{"formula": "O_ads on the Se surface of free-standing monolayer 2H-MoSSe (Janus)", "xc": "hybrid DFT (HSE06)", "remark": "such sites, shapes and spins missed their lab check", "O height above the top atomic layer in charge state -1 [angstrom]": 1.58, "QB(O) at q = -1 [e]": -1.02}